Calculated properties

We ran DFT-PBEsol on rhombohedral MnNiSe3(0001) surface (space group R-3, No. 148) (10.5 Å film) and found that its net magnetic moment is 0.51 μB/atom.